## Ba5Ca in P4/mmm, (1 1 0) facet, thickness t = 10.3 Å
r²SCAN+SOC results
D(E) averaged from about 0.2 eV below to about 0.2 eV above E_F: 1.441 states/eV per atom

## Zr3Cr2N5 in C2/m, (100) surface, 13.1 Å film
HSE12s results
D(E) averaged from about 0.2 eV below to about 0.2 eV above E_F: 0.144 states/eV per atom
spin polarization near the Fermi level: -41.16 %
maximum spin magnetic moment on a single atom: 3.099 μB

## ReAl12 in Im-3, (0 0 1) facet, thickness t = 11.2 Å
HSE06 results
D(E) averaged from about 0.2 eV below to about 0.2 eV above E_F: 0.276 states/eV per atom

## BaCaZn in P4/nmm, (110) surface, 10.9 Å film
r²SCAN+SOC results
D(E) averaged from about 0.2 eV below to about 0.2 eV above E_F: 1.000 states/eV per atom

## AuCu2Zn in I-4m2, (1 0 0) facet, thickness t = 3.8 Å
r²SCAN+rVV10 results
D(E) averaged from about 0.2 eV below to about 0.2 eV above E_F: 0.338 states/eV per atom

## ScZr2Rh4Zn in R-3m, (11-20) facet, thickness t = 6.7 Å
HSE06 results
D(E) averaged from about 0.2 eV below to about 0.2 eV above E_F: 0.525 states/eV per atom

## Mg2YNi, (001) film, about 12 Å thick (on the ordered crystal's own axes), with In for the outermost Mg
r2SCAN results
D(E) averaged from about 0.2 eV below to about 0.2 eV above E_F: 0.707 states/eV per atom

## Ca3IrSn3 in C2/m, (1 1 0) facet, thickness t = 8.4 Å
PBEsol results
D(E) averaged from about 0.2 eV below to about 0.2 eV above E_F: 0.420 states/eV per atom

## YRhZn, (10-10) thin film, ca. 12 Å thick, in the ordered crystal's own setting, outermost Rh sites occupied by Ir
BEEF-vdW results
D(E) averaged from about 0.2 eV below to about 0.2 eV above E_F: 0.399 states/eV per atom

## Ti3Ni, (001) thin film, ca. 8 Å thick
HISS results
D(E) averaged from about 0.2 eV below to about 0.2 eV above E_F: 0.831 states/eV per atom

## Cu3Si, (0001) film, about 8 Å thick
PBEsol results
D(E) averaged from about 0.2 eV below to about 0.2 eV above E_F: 0.277 states/eV per atom

## La2GaTe in Cmcm, (0 0 1) facet, thickness t = 17.4 Å
PBEsol results
D(E) averaged from about 0.2 eV below to about 0.2 eV above E_F: 0.840 states/eV per atom

## ordered Sr0.5Ca1.5Zn in P4/mmm, (1 0 1) facet, thickness t = 14.3 Å
r2SCAN results
remark: doubtful
D(E) averaged from about 0.2 eV below to about 0.2 eV above E_F: 0.962 states/eV per atom

## La3AuGa2 in P4/mmm
PBEsol results
D(E) averaged from about 0.2 eV below to about 0.2 eV above E_F: 0.872 states/eV per atom

## RuRh2Ga3 in P4/mmm, (101) surface, 8.5 Å film
PBEsol results
D(E) averaged from about 0.2 eV below to about 0.2 eV above E_F: 0.515 states/eV per atom

## LaRh2 in P63/mmc, (10-10) facet, thickness t = 13.9 Å
PBEsol results
D(E) averaged from about 0.2 eV below to about 0.2 eV above E_F: 0.901 states/eV per atom